First-principles data

Crystal & Space group & Case & Method & E(ε) − E(0) [meV per atom] & Uniaxial stress (+ tensile, − compressive) [GPa] \\
\hline
BaCaHf2O6 & Pm & +2.25% uniaxial strain along [010], other dimensions held & PET-MAD-S 1.6 (machine-learned potential) & 6.068 & 6.012 \\